First-principles data

Task: estimate the r2SCAN+rVV10 result for ordered W$_{0.75}$Mo$_{0.25}$Se$_2$ (P$\bar{6}$m2).
Answer: ∂P$_a$/∂T at constant strain at 300 K 1.7 MPa/K, ∂P$_b$/∂T at constant strain at 300 K 1.7 MPa/K and c-axis thermal pressure coefficient at 300 K 0.61 MPa/K

Q: What does HSE06 + SOC give for electrons in SrInF$_5$ (C2/c)?
A: The Seebeck coefficient at 900 K and a carrier concentration of 1e+18 cm⁻³ is -574 μV/K, the Seebeck coefficient at 900 K and a carrier concentration of 1e+19 cm⁻³ is -377 μV/K and the Seebeck coefficient at 900 K and a carrier concentration of 1e+20 cm⁻³ is -189 μV/K.

Task: estimate the r2SCAN result for Cs$_2$NaVO$_4$ (P2$_1$/m).
Answer: square root of the a-axis mean-square displacement of V at 298 K 0.106 Å, b-axis RMS displacement of V at 298 K 0.098 Å, rms vibrational amplitude of vanadium in the c direction at 298 K 0.091 Å, square root of the a-axis mean-square displacement of O at 298 K 0.146 Å, b-axis RMS displacement of O at 298 K 0.139 Å and rms vibrational amplitude of oxygen in the c direction at 298 K 0.131 Å

Q: What does HSE06 + SOC give for electrons in vlodavetsite (Ca$_2$Al(SO$_4$)$_2$ClF$_2$·4H$_2$O)?
A: The Seebeck coefficient at 900 K and a carrier concentration of 1e+18 cm⁻³ is -549 μV/K, the Seebeck coefficient at 900 K and a carrier concentration of 1e+19 cm⁻³ is -352 μV/K and the Seebeck coefficient at 900 K and a carrier concentration of 1e+20 cm⁻³ is -168 μV/K.

Task: estimate the r2SCAN result for Cu$_2$SiTe$_2$Se (Cmc2$_1$) (T/K = 300).
Answer: a-axis κ$_{ph}$ within one 100 nm crystallite 2.4 W/m·K, b-axis κ$_{ph}$ within one 100 nm crystallite 2.4 W/m·K and κ$_L$ ∥ c (within one 100 nm grain) 2.5 W/m·K

Task: estimate the r2SCAN result for Ag2CuAsS4 (I-4) (at 300 K).
Answer: phonon frequency at which cumulative κ$_{lat}$ reaches 50% of the total 35 cm-1 and phonon frequency at which cumulative κ$_{lat}$ reaches 90% of the total 130 cm-1

Task: estimate the r2SCAN + SOC result for electrons in ordered Mg$_{0.8}$Cd$_{0.2}$Se (P3m1).
Answer: Seebeck coefficient at 900 K and a carrier concentration of 1e+18 cm⁻³ -421 μV/K, Seebeck coefficient at 900 K and a carrier concentration of 1e+19 cm⁻³ -224 μV/K and Seebeck coefficient at 900 K and a carrier concentration of 1e+20 cm⁻³ -59 μV/K

Q: What does r2SCAN give for Y$_3$Cu$_3$Sb$_4$ (I$\bar{4}$3d) (T/K = 600)?
A: The phonon frequency at which cumulative κ$_{lat}$ reaches 50% of the total is 47 cm-1 and the phonon frequency at which cumulative κ$_{lat}$ reaches 90% of the total is 132 cm-1.